ZnCoIrZr (space group F-43m), (110) slab, 8.7 Å thin film
functional: PBEsol
work function: 4.31 eV

Pd2TiSc (space group P4/mmm), neutral vacant Ti site, 32-atom simulation cell
functional: BEEF-vdW
density of states within about 0.4 eV of the Fermi level: 1.102 states/eV per atom

InTlF3 (space group C2/m), (110) slab, 8.4 Å thin film
functional: HSEsol
ionization potential: 6.62 eV

CrPt6Au (space group P4/mmm), Zn substituting for Pt (next to 4 Au and 8 Pt), 1 in 24
functional: r2SCAN+rVV10
substitution energy: -1.02 eV